monoclinic K$_{3}$Ba$_{6}$BiSb$_{2}$O$_{3}$ (space group C2/m, #12) | DFT (PBEsol) | formation energy -1.53 eV per atom
tetragonal ScZrBi (space group I4/mmm, #139), neutral Sc vacancy, supercell size: 30 atoms, reference: pure elements | r2SCAN+SOC | formation energy 1.55 eV
tetragonal AgGa$_{6}$Sn (space group P4/mmm, #123), Mg at the Ag position, 1 in every 4 substituted | r2SCAN+SOC | substitution energy -0.57 eV
tetragonal VNbO$_{4}$ (001) surface (space group I4$_{1}$/a, #88), 5.1 Å thick film | HSE06 hybrid DFT (remark: doubtful: it includes the strain energy of another functional's geometry) | surface energy 0.49 J/m²
rhombohedral Ti$_{3}$W$_{4}$ (0001) surface (space group R$\bar{3}$m, #166), 12.7 Å thick film | HSE06 hybrid DFT (remark: doubtful: it includes the strain energy of another functional's geometry) | surface energy 3.41 J/m²
trigonal Mg$_{3}$IrCu$_{2}$ (space group P$\bar{3}$m1, #164), neutral Mg vacancy (next to 7 Cu, 1 Ir and 6 Mg), supercell size: 48 atoms, reference: pure elements | MACE-MPA-0 (machine-learned potential) | formation energy 1.06 eV
orthorhombic Ba$_{2}$TiRuO$_{6}$ (space group Cmmm, #65), Cs at the Ba position, 1 in every 6 substituted | PET-OMat-S (machine-learned potential) | substitution energy 4.15 eV
monoclinic zirconium germanate (space group P2$_{1}$/c, #14) | r2SCAN meta-GGA | formation energy -2.72 eV per atom
tetragonal Ta$_{4}$RhCo (space group P4/mcc, #124), Cu at the Co position, 1 in every 4 substituted | r2SCAN+rVV10 | density of states within about 0.4 eV of the Fermi level 0.786 states/eV per atom
tetragonal Fr$_{2}$MoOCl$_{5}$ (100) surface (space group I4mm, #107), 14.5 Å thick film | BEEF-vdW (remark: doubtful: it includes the strain energy of another functional's geometry) | surface energy 0.16 J/m²
Ba2SrCa (space group Cm), Hf substituting for Ca, 1 in 9 | r2SCAN meta-GGA (remark: doubtful: it includes the strain energy of another functional's geometry) | substitution energy 3.06 eV
cubic NbWMo$_{2}$ (space group Fm$\bar{3}$m, #225), neutral Mo antisite on the W site, supercell size: 32 atoms, reference: pure elements | DFT (PBEsol) | formation energy 0.08 eV
monoclinic MgB$_{2}$F$_{8}$ (space group C2/m, #12) | HSE06+D3 (remark: doubtful) | volume 11.6 Å³ per atom
211 MAX phase Ta$_{2}$AlC, Au at the Al position, 1 in every 8 substituted | r2SCAN meta-GGA | density of states within about 0.4 eV of the Fermi level 0.336 states/eV per atom
monoclinic HfZrGa$_{2}$ (space group C2, #5), neutral interstitial O, 32-atom simulation cell | HSE06 hybrid DFT | density of states within about 0.4 eV of the Fermi level 0.361 states/eV per atom
monoclinic LiAuS$_{2}$ (100) surface (space group C2/m, #12), 6.7 Å thick film | DFT (PBEsol) | ionization energy 6.05 eV